We ran r2SCAN+rVV10 on the etch step CH3Cl(g) → CH3 (on 1 As) + Cl (on 1 In) (CH3Cl breaking its C-Cl bond) on (110) face of In0.5Ga0.5As with no preadsorbed species (cell area 1.46 nm²) (remark: the alloy is an ordered stand-in; charges from the smooth valence density) and found that its partial charge (Bader) on the reacting indium at the transition state is 0.88 e, its partial charge (Bader) on the reacting carbon at the transition state is 0.01 e and its partial charge (Bader) on the reacting chlorine at the transition state is -0.48 e.